Simulation summary

| formula | space group | system | theory | remark | result |
|---|---|---|---|---|---|
| interstitial O at the Σ75 (3 -4 0)/(2 -11 10) 52.2° asymmetric grain boundary in CsCl-type RuAl | - | site ranked 115 of 127 from the most stable by a learned potential, 0.75 solute atoms per nm² | r²SCAN | - | shortest O-Al distance 1.81 Å; Voronoi volume of the O solute 8.6 Å³ |
| Al | Fm-3m | Ru-O pair (Ru on Al's site and interstitial O), 108-site supercell, 3.37 Å apart, sharing 2 host neighbours, O beside 4 Al | r²SCAN | - | shortest O-Al distance 1.85 Å |
| CuAl2 | I4/mcm | Mo-O pair (Mo on Al's site and interstitial O), θ phase structure, 96-site supercell, 3.88 Å apart, sharing no host neighbours, O beside 4 Al | r²SCAN | - | shortest O-Al distance 1.87 Å |
| D022 Al3Ti(112) / 2.4 O atoms per nm² / D022 Al3Ti(112) junction | - | listed from the bottom up, close-packed rows parallel, the two leads aligned | r²SCAN | an idealized interface | shortest O-Al distance 1.79 Å; shortest O-Ti distance 1.96 Å |
| CsCl-type NiAl Σ5(210)[001] STGB decorated with O interstitials | - | 2.73 solute atoms per nm² | r²SCAN | - | shortest O-Al distance 1.87 Å; Bader charge of the O solute -1.86 e; expansion normal to the boundary, relative to the clean one 0.16 Å |